MACE-MPA-0 (machine-learned potential) run on K2NbCl6 (P-3m1), (0001)-oriented surface, 11.3 Å film finished: surface energy σ = 0.02 J/m²
r²SCAN run on Hf5C4N (I4/m), (001) surface, 9.2 Å film finished: workfunction = 3.45 eV
SevenNet-0 (machine-learned potential) run on PbVAsO6 (P312), (11-20) surface, 10.0 Å film finished: surface energy σ = 0.32 J/m²
r²SCAN run on Ru2PtNiAl4 (R-3m) finished: a = 4.192 Å, cell parameter along the c axis = 20.57 Å, density = 8.976 g/cm^3, average distance from each atom to its closest neighbor = 2.516 Å, shortest interatomic contact = 2.504 Å
PET-OMat-S (machine-learned potential) run on Hg2ZnTe3 (P3m1), substitutional antimony impurity at the mercury site (SbHg) (site 1 of 2), 1 in 8 finished: substitution energy E_sub = 0.98 eV
r2SCAN+rVV10+SOC run on Pt4Cu5Ge (P-1), (100)-oriented surface, 8.5 Å film finished: workfunction = 4.98 eV
PBEsol run on La5Pb3S (P63/mcm), Sb substituting for Pb, 1 in 12 finished: substitution energy E_sub = -1.13 eV
HSE06 run on Ga4AlAsSb4 (Imm2), neutral gallium vacancy defect (VGa) (site 1 of 4), 30-atom cell finished: calculated largest gap near E_F = 0.651 eV, calculated highest occupied to lowest unoccupied eigenvalue gap = 0.000 eV